First-principles data

Crystal; Symmetry; System; Method; Bandgap (GGA-PBE) [eV]
orthorhombic LuRe₂BC; Cmcm; compare: mixture; DFT-PBE; 0.00